Simulation summary

LDA predicts that ordered Cs₀.₂₅K₀.₂₅Rb₀.₅MgP (#107) ((100) biaxial strain, ε = +1%) has a strain-induced change in total energy of 1.115 meV/atom and a mean biaxial stress (tension positive) of 0.685 GPa. PBE0 predicts that ordered Ga₀.₃₇₅Al₀.₆₂₅As₀.₅P₀.₅ (#160) has a calculated bandgap of 2.39 eV. MS0 predicts that InCd₂KSe₄ (#121) ((001) biaxial strain, ε = +2%) (remark: doubtful: it relaxed to a cell whose proportions differ from the given one's by over 8%) has a mean atomic volume of 31.5 Å³ per atom. PET-MAD-S 1.6 (machine-learned potential) predicts that SnPb₃S₄ (#166) has a mean atomic volume of 26.3 Å³ per atom. DD-RSH-CAM predicts that RaGa2H6 (R3m) has a calculated lowest direct bandgap of 4.519 eV. r2SCAN gives VGe2 (I4/mmm) (remark: without LO-TO splitting) a top zone-centre optical mode of 244 cm-1. LDA predicts that LuH₂S₂Cl (#11) (remark: doubtful: it includes the strain energy of another functional's geometry) has a ΔEf of -1.27 eV atom⁻¹. PBEsol predicts that ordered AlP₀.₅As₀.₅ (#160) has a static dielectric constant κ of 11.0. LDA predicts that CsPN₂ (#227) has a Poisson's ratio (Voigt–Reuss–Hill average) of 0.209, a speed of sound (longitudinal, polycrystalline) of 7.828 km s⁻¹, an aggregate shear-wave velocity VS of 4.750 km s⁻¹ and a Debye characteristic temperature from elastic data of 656.7 K. PET-MAD-S 1.6 (machine-learned potential) predicts that MoTa₂AsP₂ (#38) has a G_Hill of 114.7 GPa, a Young's modulus (Voigt–Reuss–Hill average) of 282.9 GPa, a Poisson's ratio (Voigt–Reuss–Hill average) of 0.233, a speed of sound (longitudinal, polycrystalline) of 5.637 km s⁻¹, an aggregate shear-wave velocity VS of 3.325 km s⁻¹ and a Debye characteristic temperature from elastic data of 436.6 K. r2SCAN gives Al₃AgAs₂Te₂ (#115) an a of 4.140 Å, a c lattice constant of 12.41 Å, a density ρ of 4.635 g/cm3 and an average nearest-neighbor distance ⟨dNN⟩ of 2.555 Å. PET-OMAD-S (machine-learned potential) predicts that Tl₂Mg₆N (#225) has a lowest optical phonon frequency at Γ (imaginary shown as negative) of 61.32 cm-1. PBEsol gives CdNi₆Ta (#123) a lowest optical phonon frequency at Γ (imaginary shown as negative) of 112.2 cm-1. HSE06 gives BiCuOTe (#129) (ε_[100] = +0.75%, uniaxial) a calculated lowest direct bandgap of 0.692 eV, a strain-induced change in total energy of 0.367 meV/atom and a uniaxial stress σ (positive in tension) of 0.807 GPa. r2SCAN gives CoCu₈ (#139) (fixed Cu₈Al cell) a DOS near EF (about ±0.2 eV) of 0.340 states/eV per atom, a near-EF spin polarization of -10.48 % and a largest local spin magnetic moment μ_spin of 1.881 μ_B. r2SCAN gives Al₅Ti (#167) a phonon-induced electrical resistivity parallel to the basal plane at 300 K of 33.26 micro-ohm cm, a phonon-limited resistivity along the c axis at 300 K of 53.66 micro-ohm cm, an electron-phonon coupling strength λ of 0.521 and a mean free path of electrons at 300 K of 4.777 nm.